Formula; Symmetry; Method; Phonon-induced electrical resistivity parallel to the basal plane at room temperature [uOhm cm]; Phonon-limited resistivity along the c axis at room temperature [uOhm cm]; Total EPC strength λ; Electron mean free path at room temperature [nm]
YAu2Zn3; P6/mmm; DFT-r2SCAN; 51.92; 18.58; 0.908; 6.413